First-principles data

Task: estimate the PET-OMat-S (machine-learned potential) result for a neutral W-on-Te antisite defect (site 2 of 2) in W<sub>2</sub>MoSe<sub>2</sub>Te<sub>4</sub> (P-6m2, no. 187) (36-atom cell, μ<sub>i</sub> = μ<sub>i</sub>(pure element)) (remark: doubtful: it includes the strain energy of another functional's geometry).
Answer: formation energy 4.38 eV

Task: estimate the MACE-MPA-0 (machine-learned potential) result for a neutral Co-on-Pt antisite defect in Co<sub>2</sub>PtNi (P4/mmm, no. 123) (32-atom cell, μ<sub>i</sub> = μ<sub>i</sub>(pure element)).
Answer: formation energy 0.41 eV

Q: What does PBEsol give for a neutral Al vacancy (site 7 of 7) in Al7P6As (R3m) (56-atom cell, from the pure elements)?
A: The formation energy is 4.82 eV.

Q: What does LDA give for a neutral Ni vacancy defect in LaNi<sub>2</sub>GeN (C2/c, no. 15) (30-atom cell, μ<sub>i</sub> = μ<sub>i</sub>(pure element)) (remark: doubtful: it includes the strain energy of another functional's geometry)?
A: The formation energy is 1.50 eV.

Task: estimate the LDA result for a neutral Ag vacancy defect in Ba<sub>2</sub>Mg<sub>3</sub>Ag (R-3m, no. 166) (24-atom cell, μ<sub>i</sub> = μ<sub>i</sub>(pure element)).
Answer: formation energy 0.89 eV

Task: estimate the rev-vdW-DF2 result for a neutral Al-on-Ga antisite defect (site 1 of 2) in Ga<sub>4</sub>Al<sub>3</sub>As<sub>7</sub> (P1, no. 1) (42-atom cell, μ<sub>i</sub> = μ<sub>i</sub>(pure element)) (remark: doubtful: it includes the strain energy of another functional's geometry).
Answer: formation energy -0.45 eV

Task: estimate the PBEsol result for a neutral Y-on-Ga antisite defect (next to 5 Ga) in YAuGa<sub>6</sub> (P4/mmm, no. 123) (32-atom cell, μ<sub>i</sub> = μ<sub>i</sub>(pure element)).
Answer: formation energy 0.05 eV

Task: estimate the PBEsol result for a neutral manganese vacancy defect (Vac(Mn)) in YMn4Al8 (I4/mmm, No. 139) (relative to the pure elements, supercell of 26 atoms).
Answer: formation energy 1.86 eV

Q: What does optB88-vdW give for a neutral Ta vacancy in Zr3Ta2Ge3 (P63/mcm) (32-atom cell, from the pure elements) (remark: doubtful: it includes the strain energy of another functional's geometry)?
A: The formation energy is 1.38 eV.

Task: estimate the PET-OMAD-S (machine-learned potential) result for a neutral S vacancy defect (site 2 of 3) in Zn<sub>2</sub>SSe (Cm, no. 8) (36-atom cell, μ<sub>i</sub> = μ<sub>i</sub>(pure element)).
Answer: formation energy 3.63 eV

Q: What does PBEsol give for a neutral Fr vacancy defect in FrTl<sub>2</sub>Cl<sub>3</sub> (I4/mmm, no. 139) (30-atom cell, μ<sub>i</sub> = μ<sub>i</sub>(pure element))?
A: The formation energy is 4.14 eV.

Task: estimate the MACE-MPA-0 (machine-learned potential) result for a neutral Cu-on-Ru antisite in RuCuAl4 (P4/mmm) (24-atom cell, from the pure elements).
Answer: formation energy 0.58 eV

Q: What does PET-OMAD-S (machine-learned potential) give for a neutral C interstitial in AuCu14Zn (Amm2) (48-atom cell, from the pure elements)?
A: The formation energy is 2.29 eV.

Q: What does r²SCAN give for a neutral F vacancy (site 1 of 2) in Ba2GeTe2F2 (P-4m2) (28-atom cell, from the pure elements)?
A: The formation energy is 6.47 eV.

Task: estimate the HSE06 result for a neutral H interstitial in Pt3Sn2 (Cmcm) (30-atom cell, Pt-rich) (remark: doubtful: it includes the strain energy of another functional's geometry).
Answer: formation energy 0.63 eV

Task: estimate the r²SCAN result for a neutral Pt vacancy defect (next to 6 Fe and 6 Pt) in Fe<sub>4</sub>Pt<sub>5</sub> (I4/mmm, no. 139) (in the platinum-rich limit, using a cell of 27 atoms).
Answer: formation energy 1.55 eV

Task: estimate the vdW-DF2 result for a neutral Mn-on-Al antisite defect (12-fold site) in Mn<sub>2</sub>CoAl<sub>3</sub> (P4/mmm, no. 123) (24-atom cell, μ<sub>i</sub> = μ<sub>i</sub>(pure element)) (remark: doubtful: it includes the strain energy of another functional's geometry).
Answer: formation energy 1.08 eV

Q: What does PET-OMat-S (machine-learned potential) give for a neutral N vacancy in In4NPAs2 (P-42m) (32-atom cell, from the pure elements)?
A: The formation energy is 0.67 eV.

Task: estimate the r2SCAN+rVV10 result for a neutral Pb vacancy (site 1 of 3) in Pb4SSe3 (Pmm2) (32-atom cell, from the pure elements).
Answer: formation energy 2.76 eV

Task: estimate the r2SCAN+rVV10 result for a neutral Ni vacancy (site 1 of 3) in Ca2Ni4InSb3 (P-4m2) (30-atom cell, from the pure elements).
Answer: formation energy 0.33 eV

Q: What does PBEsol give for a neutral As vacancy defect (next to 3 Al and 1 Ga) in GaAl<sub>3</sub>As<sub>3</sub>Sb (P3m1, no. 156) (32-atom cell, μ<sub>i</sub> = μ<sub>i</sub>(pure element))?
A: The formation energy is 3.53 eV.

Task: estimate the HSE06 result for a neutral In-on-Te antisite (site 1 of 3) in In8Te3Se2S3 (Cm) (48-atom cell, from the pure elements) (remark: doubtful: it includes the strain energy of another functional's geometry).
Answer: formation energy 0.33 eV

Task: estimate the HSE06 result for a neutral Sb vacancy defect (next to 2 Se and 4 Te) in a sheet of Sb<sub>2</sub>SeTe<sub>2</sub> (20-atom cell, μ<sub>i</sub> = μ<sub>i</sub>(pure element)) (remark: doubtful: it includes the strain energy of another functional's geometry).
Answer: formation energy 1.77 eV

Task: estimate the HSE06 result for a neutral O interstitial in Zr3Ta5C8 (Cm) (48-atom cell, from the pure elements) (remark: doubtful: it includes the strain energy of another functional's geometry).
Answer: formation energy 1.33 eV

Task: estimate the PET-OMat-S (machine-learned potential) result for a neutral vanadium vacancy defect (4-fold site) in V<sub>4</sub>C<sub>3</sub> (Cmmm, no. 65) (in the carbon-rich limit, using a cell of 28 atoms).
Answer: formation energy 2.74 eV

Task: estimate the r²SCAN result for a neutral H vacancy (site 1 of 4) in Cs2NH5 (Cm) (32-atom cell, from the pure elements).
Answer: formation energy 0.90 eV

Q: What does HSE06 give for a neutral vanadium-on-Nb antisite defect (site 2 of 2) in VNbO<sub>4</sub> (Cm, no. 8) (36-atom cell, μ<sub>i</sub> = μ<sub>i</sub>(pure element)) (remark: doubtful: it includes the strain energy of another functional's geometry)?
A: The formation energy is 0.05 eV.

Task: estimate the r2SCAN+SOC result for a neutral Ca vacancy defect in Sr<sub>2</sub>CaCu<sub>2</sub> (P4/mbm, no. 127) (30-atom cell, μ<sub>i</sub> = μ<sub>i</sub>(pure element)) (remark: doubtful: it includes the strain energy of another functional's geometry).
Answer: formation energy 0.72 eV

Q: What does SevenNet-0 (machine-learned potential) give for the neutral Ga self-interstitial in NaBaGaF<sub>6</sub> (P312, no. 149) (27-atom cell, μ<sub>i</sub> = μ<sub>i</sub>(pure element))?
A: The formation energy is 1.66 eV.

Task: estimate the revTPSS result for a neutral Ge vacancy defect (site 9 of 14) in SnGe<sub>14</sub>Si (R3m, no. 160) (48-atom cell, μ<sub>i</sub> = μ<sub>i</sub>(pure element)) (remark: doubtful: it includes the strain energy of another functional's geometry).
Answer: formation energy 1.82 eV

Q: What does SOGGA give for a neutral Mo vacancy defect (8-fold site) in Ta<sub>5</sub>Mo<sub>4</sub>Fe (P4/mmm, no. 123) (40-atom cell, μ<sub>i</sub> = μ<sub>i</sub>(pure element)) (remark: doubtful: it includes the strain energy of another functional's geometry)?
A: The formation energy is 3.88 eV.

Q: What does PBEsol give for the neutral C interstitial in CrRh<sub>6</sub>Sn (P4/mmm, no. 123) (32-atom cell, μ<sub>i</sub> = μ<sub>i</sub>(pure element))?
A: The formation energy is 0.27 eV.